We ran r²SCAN+rVV10 on a bilayer of ZrSSe (Se-Zr-S from the bottom) on GaSe midway between AbbA BaC and AbbA CbA stacking (stacking sequence read from the bottom up, capital letters denote anions, lattice-matched by strain) (remark: not checked against measurements) and found that its sliding energy relative to the AbbA BaC registry is 7.67 meV per unit cell, its interlayer separation measured between the facing planes of atoms is 3.325 angstrom and its Δφ (electrostatic potential in vacuum, above minus below) is -8.2 mV.

When an antiparallel bilayer of CdCl2 on GaSe midway between AbbA BaC and AbbA CbA stacking (stacking sequence read from the bottom up, capital letters denote anions, lattice-matched by strain) is calculated with HSE06-D3(BJ) on r²SCAN+rVV10 geometries (remark: not checked against measurements; sensitive to the layer spacing, which this method didn't relax), the sliding energy relative to the AbbA BaC registry is 15.52 meV per unit cell.

When an antiparallel bilayer of MgCl2 on GaS midway between AbbA BaC and AbbA CbA stacking (sites lettered from the bottom, anions in capitals, strained to a common lattice) is calculated with rev-vdW-DF2 (remark: not checked against measurements), the sliding energy relative to the AbbA BaC registry is 10.16 meV per unit cell, the interlayer separation measured between the facing planes of atoms is 3.241 angstrom and the Δφ (electrostatic potential in vacuum, above minus below) is 92.5 mV.

When a bilayer of SnSSe (S-Sn-Se from the bottom) on GaSe midway between AbbA BaC and AbbA CbA stacking (sites lettered from the bottom, anions in capitals, strained to a common lattice) is calculated with HSE06-D3(BJ) on r²SCAN+rVV10 geometries (remark: not checked against measurements; sensitive to the layer spacing, which this method didn't relax), the sliding energy relative to the AbbA BaC registry is 20.58 meV per unit cell.